Calculations on the (0 1 0) face of Cs$_{2}$In$_{2}$Te$_{6}$O$_{16}$ in No. 2 (top layer Te, then O, from the bulk band edges) with DFT-r2SCAN yield an electron affinity of 2.3 eV.

Calculations on the (1 0 1) face of ZnPrSbO in No. 129 (top layer Sb, then ZnO, from the bulk band edges) with DFT-HSE06 (remark: 4f levels left out) yield an electron affinity of 3.8 eV.